With r2SCAN+rVV10, we obtain for Pd_5/m-HfO<sub>2</sub>(-111) with 2.3 terminal OH/nm² and 2.3 bridging OH/nm² (most stable structure that is 3D or stands on the surface) a shortest Pd-Pd bond length in the cluster of 2.52 Å, a shortest interatomic distance to O in the surface of 2.08 Å, a sum of the Bader charges of the cluster atoms of 0.02 e, a m<sub>s</sub> of the cluster (Hirshfeld, net) of 2.0 μ_B and an adhesion energy of the cluster to the support, without cluster relaxation energy (positive = attractive) of 5.10 eV. Calculations on a 2-atom Pd cluster on β-Si<sub>3</sub>N<sub>4</sub>(10-10) with 4.5 NH<sub>2</sub> and 4.5 NH per nm² (most stable structure that is 3D or stands on the surface) with r2SCAN+rVV10 yield a shortest Pd-Pd bond length in the cluster of 2.50 Å, a shortest interatomic distance to N in the surface of 2.04 Å, a sum of the Bader charges of the cluster atoms of -0.20 e, a m<sub>s</sub> of the cluster (Hirshfeld, net) of 0.0 μ_B and an adhesion energy of the cluster to the support, without cluster relaxation energy (positive = attractive) of 2.29 eV. With r2SCAN+rVV10, we obtain for a 2-atom Pd cluster on TiN(111), with a full layer of F in the places of the next N (lowest flat-lying form) (remark: an idealized termination) a shortest Pd-Pd bond length in the cluster of 2.45 Å, a shortest interatomic distance to F in the surface of 2.53 Å, a sum of the Bader charges of the cluster atoms of 0.12 e, a m<sub>s</sub> of the cluster (Hirshfeld, net) of 1.8 μ_B and an adhesion energy of the cluster to the support, without cluster relaxation energy (positive = attractive) of 0.49 eV. Calculations on a 3-atom Pd cluster on monolayer MoTe2 (lowest heaped or upright form) with r2SCAN+rVV10 yield a shortest Pd-Pd bond length in the cluster of 2.55 Å, a shortest interatomic distance to Te in the surface of 2.50 Å, a sum of the Bader charges of the cluster atoms of -0.25 e, a m<sub>s</sub> of the cluster (Hirshfeld, net) of 1.9 μ_B and an adhesion energy of the cluster to the support, without cluster relaxation energy (positive = attractive) of 2.62 eV.